{"formula": "monoclinic Ir2Rh3", "sg": "P21/m", "xc": "r2SCAN+SOC", "near-Fermi-level density of states (DOS, window half-width ≈ 0.2 eV) [states/eV per atom]": 1.092}
{"formula": "(001)-oriented orthorhombic YNiIn2 surface", "sg": "Cmcm", "case": "thickness t = 14.5 Å", "xc": "r2SCAN", "near-Fermi-level density of states (DOS, window half-width ≈ 0.2 eV) [states/eV per atom]": 0.671}
{"formula": "(10-10)-oriented hexagonal Y2Pt3Cu surface", "sg": "P63/mmc", "case": "thickness t = 14.1 Å", "xc": "HISS", "near-Fermi-level density of states (DOS, window half-width ≈ 0.2 eV) [states/eV per atom]": 0.394}
{"formula": "(110)-oriented tetragonal ZrTaIr2 surface", "sg": "P4/mmm", "case": "thickness t = 8.4 Å", "xc": "HSE12s", "near-Fermi-level density of states (DOS, window half-width ≈ 0.2 eV) [states/eV per atom]": 0.731}
{"formula": "Zr5MoRh4", "sg": "P4/mmm", "xc": "PBEsol", "near-Fermi-level density of states (DOS, window half-width ≈ 0.2 eV) [states/eV per atom]": 0.797, "G_VRH [GPa]": 45.87, "Hill-averaged Young's modulus [GPa]": 126.7, "second-order elastic constant C11 [GPa]": 233.1, "second-order elastic constant C12 [GPa]": 171.6, "second-order elastic constant C13 [GPa]": 130.7}
{"formula": "Hf3TiP4", "sg": "P3m1", "case": "(11-20) surface, 7.2 Å film", "xc": "PBEsol", "near-Fermi-level density of states (DOS, window half-width ≈ 0.2 eV) [states/eV per atom]": 0.603}
{"formula": "(110)-oriented tetragonal Hf2TaRu surface", "sg": "P4/mmm", "case": "thickness t = 11.3 Å", "xc": "MS1", "near-Fermi-level density of states (DOS, window half-width ≈ 0.2 eV) [states/eV per atom]": 0.912}
{"formula": "MgPdGa", "case": "(10-10)-cut slab, around 8 Å in thickness, indices relative to the ordered structure's axes, outermost Ga exchanged for In", "xc": "BLYP", "near-Fermi-level density of states (DOS, window half-width ≈ 0.2 eV) [states/eV per atom]": 0.435}
{"formula": "tetragonal Ti4IrCu", "sg": "P4/mmm", "xc": "HSE03", "near-Fermi-level density of states (DOS, window half-width ≈ 0.2 eV) [states/eV per atom]": 0.418}
{"formula": "(10-10)-oriented trigonal MgYAl4 surface", "sg": "P-3m1", "case": "thickness t = 14.3 Å", "xc": "GAM", "near-Fermi-level density of states (DOS, window half-width ≈ 0.2 eV) [states/eV per atom]": 0.547}
{"formula": "(10-10)-oriented hexagonal SrLa2Cu6 surface", "sg": "P6/mmm", "case": "thickness t = 6.4 Å", "xc": "AM05", "near-Fermi-level density of states (DOS, window half-width ≈ 0.2 eV) [states/eV per atom]": 0.844}
{"formula": "tetragonal NdRu2P2", "sg": "I4/mmm", "xc": "PBEsol+U+SOC", "remark": "not the ground state", "near-Fermi-level density of states (DOS, window half-width ≈ 0.2 eV) [states/eV per atom]": 0.399, "largest local spin magnetic moment μ_spin [Bohr magnetons]": 2.840, "maximum absolute site-resolved orbital moment m_orb [Bohr magnetons]": 0.969}